intergranular diffusion of As along the Σ9 (221)[1-10] symmetric tilt boundary in fcc Cu by r2SCAN meta-GGA (remark: this method missed its lab check) => relative energy of substitutional As, referenced to the most stable As state there 0.00 eV, excess energy of the As_Cu–V_Cu defect complex over the most favorable As state there 0.48 eV, excess energy of interstitial or interstitialcy As over the most favorable As state there 0.94 eV